First-principles data

rev-vdW-DF2 predicts that trigonal W₃VS₇Se (#156) has a density of states within about 0.4 eV of the Fermi energy of 0.177 states/eV per atom, a spin polarisation near the Fermi level of -16.74 % and a largest atomic spin magnetic moment of 0.662 μ_B.
WC gives orthorhombic ScVNb₂O₈ (#21) (on the lattice of ScAlNb2O8) a density of states within about 0.4 eV of the Fermi energy of 0.368 states/eV per atom, a spin polarisation near the Fermi level of 86.99 % and a largest atomic spin magnetic moment of 1.531 μ_B.
rev-vdW-DF2 gives hexagonal close-packed Si a density of states within about 0.4 eV of the Fermi energy of 0.415 states/eV per atom and an energy relative to the Pm3̄m phase of 191.0 meV per atom.
DFT (PBE) predicts that trigonal ordered ZrSe₀.₅Te₁.₅ (#164) has a density of states within about 0.4 eV of the Fermi energy of 0.431 states/eV per atom.